| Compound | Symmetry | Functional | Volume per atom [Å3/atom] |
|---|---|---|---|
| ordered Al0.25Ga0.75Se | C2 | DFT (PBEsol) | 23.5 |